GGA-PBEsol predicts that a thin film exposing the (100) face of Pr2Pt2In (around 8 Å in thickness) has a magnetization M of 0.91 μ_B/atom.

GGA-PBEsol gives a KScRu2O6(100) slab [No. 44] (slab thickness = 8.4 Å) a magnetization M of 0.11 μ_B/atom.

r²SCAN predicts that Cd4FeOTe3Se [No. 1] has a magnetization M of 0.40 μ_B/atom.

HSE gives a Co3NiSiGe(100) slab [No. 31] (slab thickness = 5.5 Å) a magnetization M of 0.89 μ_B/atom.

r²SCAN gives the (100) surface of NpRu2Si2 [I4/mmm] (4.1 Å film) a magnetization M of 0.72 μ_B/atom.

AM05 predicts that a Ti2Cu3Al(010) slab [No. 65] (slab thickness = 19.0 Å) has a magnetization M of 0.17 μ_B/atom.

r²SCAN predicts that a thin film exposing the (10-11) face of Zr3O2 (ca. 12 Å thick, outermost zirconium exchanged for titanium) has a magnetization M of 0.08 μ_B/atom.

HSE gives a zircon-type HoVO4(110) slab (slab thickness = 10.0 Å) a magnetization M of 0.67 μ_B/atom.